According to r²SCAN+rVV10, the (331) surface of ZrB₁₂ (zirconium dodecaboride) (Fm3̄m) has a surface energy γ of 3.1 J m-2.

At the r²SCAN+rVV10 level, the (112̄0) surface of CaCdSeS (P3m1) shows a surface energy γ of 0.5 J m-2.

At the DFT-r2SCAN level, the (101̄) surface of alpha-Fe₆Ga₅ shows a surface energy γ of 1.6 J m-2.

At the DFT-r2SCAN level, the (101̄1) surface of Ag₂P₃O₉ (P6₃/mcm) shows a surface energy γ of 0.5 J m-2.